Computed values

| Compound | Space group | Case | Functional | Surface energy [J/m2] |
|---|---|---|---|---|
| Ti3NbAl2 | P-3m1 | (0001) surface | DFT (r2SCAN) | 2.1 |